Simulation summary

r2SCAN+rVV10 shifted to the HSE06 gap predicts that BiSbSe3 (space group Pnma) has a refractive index at long wavelengths of 3.77, an electronic permittivity of 14.2, a refractive index at 589 nm of 5.08, a birefringence at long wavelengths of 0.309, a birefringence at 589 nm of 0.650 and an onset of direct absorption at 1 per μm of 1.56 eV.
r2SCAN+U gives 6H-BaCrO3 a bulk modulus of 149 GPa.
DFT (r2SCAN) gives Sc5MgIr4 (space group P4/mmm) a colour CIELAB (L*) of 77, a colour CIELAB (a*) of 3, a colour CIELAB (b*) of 17 and a colour CIELAB (C*) of 18.
DFT (r2SCAN) predicts that intermetallic W2CoRh5 (space group Amm2) has a shear modulus of 143 GPa, a Young's modulus of 368 GPa, a Poisson ratio of 0.29, a density of 14.2 g/cm³, a hydrostatic bulk modulus of 295 GPa and a universal anisotropy index of 0.11.